DFT results

AgCuF4 (P21/c), (001) surface, 5.3 Å film; DFT (PBE) (remark: doubtful: it includes the strain energy of another functional's geometry); γ_surf 0.09 J/m²
cubic Cu2O(111) slab (Pn-3m), 4.9 Å film; DFT (PBEsol); γ_surf 0.90 J/m²
orthorhombic ordered In0.4Al0.6As(100) slab (Imm2), 4.1 Å film; MS2 (remark: doubtful: it includes the strain energy of another functional's geometry); γ_surf 0.61 J/m²
triclinic PdBiSb(100) slab (P-1), 8.0 Å film; DFT-LDA (remark: doubtful: it includes the strain energy of another functional's geometry); γ_surf 0.81 J/m²
monoclinic Pt3Se4Te2(100) slab (C2/m), 13.4 Å film; DFT (PBE); γ_surf 0.61 J/m²
Mg3Au (P63/mmc), (0001) surface, 17.1 Å film; rSCAN (remark: doubtful: it includes the strain energy of another functional's geometry); γ_surf 0.93 J/m²
Si2GeC (Cm), (010) surface, 6.9 Å film; DFT (PBEsol); γ_surf 0.78 J/m²
tetragonal NaZnAs(100) slab (P4/nmm), 4.1 Å film; vdW-DF-cx (remark: doubtful: it includes the strain energy of another functional's geometry); γ_surf 0.72 J/m²
orthorhombic Co3Pd(100) slab (Imm2), 6.4 Å film; DFT (PBE) (remark: doubtful: it includes the strain energy of another functional's geometry); γ_surf 2.30 J/m²
cubic AuSb2(001) slab (Pa-3), 13.3 Å film; MACE-MPA-0 (machine-learned potential); γ_surf 0.34 J/m²
orthorhombic Al2Cu(001) slab (Immm), 12.4 Å film; PET-MAD-S 1.6 (machine-learned potential); γ_surf 1.16 J/m²
epsilon-Ti2N(001) slab (P42/mnm), 6.1 Å film; PET-OMat-S (machine-learned potential); γ_surf 2.54 J/m²
hexagonal Cu3Ga(0001) slab (P63/mmc), 4.3 Å film; revPBE+D3(BJ) (remark: doubtful: it includes the strain energy of another functional's geometry); γ_surf 2.12 J/m²
trigonal TaNb2C3(10-10) slab (P-3m1), 8.2 Å film; DFT (PBEsol); γ_surf 3.49 J/m²
orthorhombic MgAl2(100) slab (Cmcm), 6.2 Å film; DFT-LDA (remark: doubtful: it includes the strain energy of another functional's geometry); γ_surf 1.09 J/m²
Mo4Ag (Fmmm), (010) surface, 8.8 Å film; EAM (force field); γ_surf 1.81 J/m²
tetragonal YFe2Si2(100) slab (I4/mmm), 5.9 Å film; SevenNet-l3i5 (machine-learned potential); γ_surf 1.97 J/m²
tetragonal SrAg2Si2(100) slab (I4/mmm), 6.6 Å film; r2SCAN+D3(BJ) (remark: doubtful: it includes the strain energy of another functional's geometry); γ_surf 1.26 J/m²
orthorhombic CoNi2Cu(110) slab (Pmm2), 6.0 Å film; DFT (PBEsol); γ_surf 2.14 J/m²
rhombohedral Zr3NbC4(11-20) slab (R-3m), 6.6 Å film; r2SCAN meta-GGA (remark: doubtful: it includes the strain energy of another functional's geometry); γ_surf 3.24 J/m²
tetragonal LaNi2P2(100) slab (I4/mmm), 8.0 Å film; DFT-LDA (remark: doubtful: it includes the strain energy of another functional's geometry); γ_surf 1.51 J/m²
costibite CoSbS(010) slab, 9.6 Å film; DFT-LDA (remark: doubtful: it includes the strain energy of another functional's geometry); γ_surf 1.64 J/m²
bcc Ta(111) slab, 4.8 Å film; DFT (PBE); γ_surf 2.74 J/m²; vs measured: Ta (bcc, Im-3m): mean surface energy = 2.9 J/m² (best value, extrapolated to 0 K)
rock-salt NbC (Fm-3m), (001) surface, 6.7 Å film; DFT (PBE); γ_surf 1.42 J/m²; vs measured: NbC (Fm-3m): mean surface energy = 2.35 J/m²
trigonal LiNbO3(11-20) slab, 5.1 Å film; PET-OMat-S+D3(BJ) (machine-learned potential); γ_surf 1.13 J/m²
cubic CdO(110) slab (F-43m), 7.3 Å film; PET-OMAD-S (machine-learned potential); γ_surf 0.82 J/m²; vs measured: CdO (Fm-3m): mean surface energy = 0.5 J/m² (rough surface enthalpy from heat of dissolution of powder, heat of solution calorimetry)
hcp Zr(0001) slab, 15.4 Å film; DFT-LDA (remark: doubtful: it includes the strain energy of another functional's geometry); γ_surf 1.84 J/m²; vs measured: Zr (α (hcp), P63/mmc): mean surface energy = 1.9 J/m²
monoclinic HfO2(001) slab, 10.3 Å film; SevenNet-0 (machine-learned potential); γ_surf 1.39 J/m²
trigonal MnNbP2(10-10) slab (P-3m1), 5.6 Å film; DFT (PBEsol); γ_surf 1.77 J/m²
rock-salt CaSe (Fm-3m), (001) surface, 11.9 Å film; BLYP (remark: doubtful: it includes the strain energy of another functional's geometry); γ_surf 0.26 J/m²
tetragonal ordered Hf0.5Ti0.5O2(100) slab (P-421m), 9.3 Å film; DFT (PBE) (remark: doubtful: it includes the strain energy of another functional's geometry); γ_surf 0.84 J/m²
orthorhombic ordered ZnS0.4Se0.4Te0.2(100) slab (Imm2), 8.0 Å film; DFT (PBE) (remark: doubtful: it includes the strain energy of another functional's geometry); γ_surf 0.38 J/m²